* [CeF₂(H₂O)₇]²⁺ dissolved in water, tricapped trigonal prismatic, singlet: B3LYP-D4/C-PCM with no outer waters shortest bond length from Ce to F 2.080 Å, longest bond length from Ce to F 2.085 Å, shortest bond length from Ce to water 2.512 Å, longest bond length from Ce to water 2.601 Å